Computed values

r²SCAN predicts that an O atom (bonded to 2 In and 1 Zn; 3.58 Å from the defect) at an O vacancy holding one H (charge +1; as H on metal; the missing O was bonded to 2 In and 2 Zn; nearest metals In at 2.0 Å, Zn at 2.2 Å, In at 2.2 Å, Zn at 2.3 Å and Ga at 3.4 Å) in amorphous InGaZnO4 of low density (5.24 g/cm³) (remark: not checked against measurements; a learned potential made the glass; without the cell's charged background, about 0.2 eV higher per unit of positive charge; with the core hole its sign may differ) has an initial-state O 1s binding-energy shift (relative to its element's mean in the defect-free film) of -0.77 eV and an initial-state O 1s binding-energy shift (relative to the same atom without the defect) of -0.03 eV.